Calculated properties

## Si44N62H26 model of a-SiN:H with 20% hydrogen content, one H2O molecule, at one cell's lowest site, centred 2.06 Å from the nearest atom of the undisturbed glass, closest contact H to H 1.69 Å, at rest
r2SCAN+rVV10 results
remark: the glass is a bond-switching model; for the intact gas, which may also react with the glass
rigid-host harmonic ω_max of the guest: 3670 1/cm
ω_harm of the guest (2nd highest mode, fixed host): 3140 1/cm
3rd highest harmonic vibrational wavenumber of the guest in the rigid glass: 1610 1/cm
harmonic vibrational frequency of the guest's 4th highest mode with the glass atoms frozen: 850 1/cm
harmonic vibrational frequency of the guest's 5th highest mode with the glass atoms frozen: 630 1/cm
harmonic vibrational frequency of the guest's 6th highest mode with the glass atoms frozen: 460 1/cm